Simulation summary

initially bare α-quartz SiO2(0001), closed by siloxane bridges, after adsorbing 2.8 HBr per nm², 1.44 nm² cell by r2SCAN+rVV10 (remark: a rebuilt layer, which a real surface needn't reach) -> mean Bader charge before the modification, lifted surface Si bonded to 1 Br of the added atoms 3.35 e, mean Bader charge after the modification, lifted surface Si bonded to 1 Br of the added atoms 3.25 e, average pre-modification Si–O bond distance over the unbroken backbonds of lifted surface Si coordinated to 1 added Br 1.607 Å, final mean length of the Si–O back bonds that survive modification, for surface Si lifted and bonded to 1 added Br 1.613 Å
pristine monoclinic HfO2(-111) slab after swapping 3.1 O atoms per nm² for 2 Br atoms each, 1.31 nm² cell by r2SCAN+rVV10 -> mean Bader charge before modification of surface Hf bonded to 1 Br of the added atoms 2.69 e, mean Bader charge of surface Hf bonded to 1 added Br, after modification 2.66 e, pre-modification average Hf–O back-bond distance (bonds that remain unbroken) at surface Hf sites that bind 1 added Br 2.149 Å, mean d(Hf–O) of intact back bonds, post-modification, surface Hf with 1 added Br 2.127 Å
fluorinated wz-ZnO(0001) (initially 5.6 μ-F/nm²) with 2.8 O/nm² replaced at 2 F per O, 1.08 nm² cell by r2SCAN+rVV10 (remark: a rebuilt layer, which a real surface needn't reach; the polar slab has an unscreened field) -> mean Bader charge before modification of surface Zn bonded to 1 F of the added atoms 1.31 e, mean Bader charge of surface Zn bonded to 1 added F, after modification 1.36 e, mean bond distance ⟨r⟩ before surface treatment for the surviving backbonds to F and O of a surface Zn atom to which the treatment attaches 1 new F 1.997 Å, post-modification mean length of intact back-bonds to F and O at surface Zn sites with 1 added F 2.001 Å